RPBE on rescaled r2SCAN geometries gives an unsupported 0.78-nm-thick nanosheet with (001) faces, made of MoSi2 (No. 139) (6 atomic layers, both faces Si-terminated and cut 1.29 Å above the next Mo layer, with 9.7 Cl atoms/nm² adsorbed in an ordered layer on the top face, 300 K, current along [010]) (remark: not checked against measurements; the adsorbed atoms are so close that they probably repel and overlap) a conductance per unit width in the ballistic limit of 6.06 G₀/nm, a specific ballistic conductance Gb/A of 0.596 ×10¹⁵ S/m², a ballistic conductance per area normalized to the bulk value of 5.34 and a CRTA conductivity divided by the bulk value at identical τ of 3.26.

r2SCAN+rVV10 predicts that one Ne atom in amorphous SiBCN network in which 8% of the atoms are hydrogen (simulation cell Si28B24N54C8H10) (at one cell's lowest site, centred 2.57 Å from the nearest atom of the undisturbed glass, closest contact Ne to H 2.58 Å, at rest) (remark: the glass is a bond-switching model) has a QTAIM charge of Ne of -0.03 e, a maximum atomic displacement of the glass of 0.01 Å and a glass strain energy of 0.00 eV.